{"compound": "ZrTiAs2Te2", "space_group": "Imm2", "system": "(100) surface, 5.4 Å film", "method": "DFT-PBEsol", "mean distance to the nearest neighbour [Å]": 2.657, "distance between the film's outermost nuclei [Å]": 4.620, "shortest distance between two atoms [Å]": 2.444}